## (101) surface of α-cristobalite SiO2 with a single-silanol density of 4.9 nm⁻², surface O atom (bonded to Si, and to Hf of the adsorbate; 0.4 Å below the adsorbate-free surface's top heavy atom) beside the adsorbed product of the step O-Hf(OEt)3* + H2O → O-Hf(OH)(OEt)2* + EtOH (earlier: Hf(OEt)4 monomer binds at O-H and loses OEt as EtOH), coverage 0.61 × 10¹⁴ cm⁻²
r2SCAN+rVV10 results
remark: the product may have lower forms
r(O-Si): 1.60 angstrom
bond length between surface O and adsorbate Hf: 1.94 angstrom

## Si0.5Ge0.5(100), with OH on each dimer's Si and H on its Ge, on alternate sides of the row, surface O atom (bonded to Si, and to Si of the adsorbate; 0.1 Å above the adsorbate-free surface's top heavy atom) beside the adsorbed product of the step O-H* + SiMe3(NMe2) → O-SiMe3* + HNMe2, coverage 0.82 per nm²
r2SCAN+rVV10 results
remark: one random arrangement of the alloy; the product may have lower forms
r(O-Si): 1.63 angstrom
bond length between surface O and adsorbate Si: 1.65 angstrom